Crystal; System; Theory; Remark; Mean H-O ICOHP (added H bonded to 1 O) [eV]; Mean H-O bond order ICOBI (added H bonded to 1 O)
α-quartz SiO₂(0001), first with 9.7 F per nm², then with 0.7 HF per nm² adsorbed on top; cell area 1.44 nm²; r²SCAN+rVV10; "a rebuilt layer, which a real surface needn't reach; from a provisional projection"; -9.36; 0.77